monoclinic ZrO₂, F_O–Hᵢ, defect charge 0, O site with CN = 3, C1 point symmetry by r2SCAN -> mean distance from H to 2 Zr neighbours (for the defect's H, 72-site cell, one k-point) 2.048 Å, bond length F-H (at the defect, 72-site cell, one k-point) 2.158 Å, net spin moment 0 μB